Calculated properties

Q: What does r2SCAN give for Ba3PdIn2 (space group C2/c)?
A: The rigidity modulus is 9 GPa and the tensile modulus is 24 GPa.

Task: estimate the r2SCAN result for Zr<sub>2</sub>PdSb<sub>3</sub> (space group P-4m2, tetragonal).
Answer: rigidity modulus 39 GPa and tensile modulus 104 GPa

Q: What does r2SCAN give for Zr<sub>3</sub>AuS (space group Cmcm, orthorhombic)?
A: The rigidity modulus is 45 GPa and the tensile modulus is 121 GPa.

Q: What does r2SCAN give for Ti<sub>2</sub>AgC (space group P6<sub>3</sub>/mmc, hexagonal)?
A: The rigidity modulus is 64 GPa and the tensile modulus is 166 GPa.

Q: What does r²SCAN+rVV10 give for Mg2Sn2AsP3 (space group C2)?
A: The rigidity modulus is 28 GPa and the tensile modulus is 73 GPa.

Task: estimate the r2SCAN result for zircon-type LuAsO<sub>4</sub>.
Answer: rigidity modulus 68 GPa and tensile modulus 177 GPa

Task: estimate the r2SCAN result for Na<sub>2</sub>CN<sub>2</sub> (space group I4/mmm, tetragonal).
Answer: rigidity modulus 5 GPa and tensile modulus 14 GPa

Task: estimate the r2SCAN result for HfTa3C2 (space group P-3m1).
Answer: rigidity modulus 139.8 GPa and tensile modulus 349 GPa

Task: estimate the r²SCAN+U result for MgNi<sub>4</sub>O<sub>8</sub> (space group R-3m, rhombohedral).
Answer: rigidity modulus 76 GPa and tensile modulus 191 GPa

Q: What does r2SCAN give for Ti<sub>3</sub>Pd<sub>2</sub> (space group I4/mmm, tetragonal)?
A: The rigidity modulus is 53 GPa and the tensile modulus is 142 GPa.

Q: What does r2SCAN give for Mn<sub>2</sub>FeZnN (space group P4/mmm, tetragonal)?
A: The rigidity modulus is 80 GPa and the tensile modulus is 202 GPa.

Task: estimate the r2SCAN result for Ba(IO<sub>3</sub>)<sub>2</sub> (space group C2/c, monoclinic).
Answer: rigidity modulus 17 GPa and tensile modulus 41 GPa

Task: estimate the r²SCAN+U+rVV10 result for CaO.
Answer: rigidity modulus 84 GPa and tensile modulus 204 GPa
When it is measured, the shear modulus is 81 GPa (rock salt, 298 K, Hill average of single-crystal constants, ultrasonic pulse) and the Young's modulus is 181 GPa (polycrystal, 273 K).

Q: What does r2SCAN give for Ga<sub>2</sub>AlAsTe<sub>3</sub> (space group P1, triclinic)?
A: The rigidity modulus is 25 GPa and the tensile modulus is 61 GPa.

Task: estimate the r2SCAN result for tetragonal ErFe2Ge2 (erbium iron germanide) (space group I4/mmm, no. 139).
Answer: rigidity modulus 58 GPa and tensile modulus 149 GPa

Q: What does r2SCAN give for sulvanite Cu<sub>3</sub>VS<sub>4</sub>?
A: The rigidity modulus is 28 GPa and the tensile modulus is 70 GPa.

Q: What does r²SCAN+rVV10 give for Bi<sub>3</sub>Se<sub>4</sub>Br (space group C2/m, monoclinic)?
A: The rigidity modulus is 16 GPa and the tensile modulus is 42 GPa.

Task: estimate the r2SCAN result for Ni<sub>4</sub>Al<sub>3</sub>Ge (space group R3, rhombohedral).
Answer: rigidity modulus 88 GPa and tensile modulus 226 GPa

Task: estimate the r²SCAN+U result for TiO<sub>2</sub>(H).
Answer: rigidity modulus 42 GPa and tensile modulus 113 GPa
Experiment gives TiO2 (phase not stated) a shear modulus of 111 GPa. Experiment gives TiO2 (rutile, P42/mnm) a Young's modulus of 290 GPa.

Q: What does r2SCAN give for Ga<sub>2</sub>Te<sub>3</sub> (space group Imm2, orthorhombic)?
A: The rigidity modulus is 17 GPa and the tensile modulus is 42 GPa.

Q: What does r2SCAN give for KNi<sub>4</sub>P<sub>2</sub> (space group R-3m, rhombohedral)?
A: The rigidity modulus is 32 GPa and the tensile modulus is 86 GPa.

Q: What does r2SCAN give for SnSe<sub>2</sub> (space group Pa-3, cubic)?
A: The rigidity modulus is 12 GPa and the tensile modulus is 34 GPa.

Q: What does r2SCAN give for W<sub>2</sub>AlSi<sub>3</sub> (space group P4mm, tetragonal)?
A: The rigidity modulus is 159 GPa and the tensile modulus is 384 GPa.

Task: estimate the r2SCAN result for Sr<sub>4</sub>V<sub>4</sub>O<sub>11</sub> (space group Cmmm, orthorhombic).
Answer: rigidity modulus 91 GPa and tensile modulus 229 GPa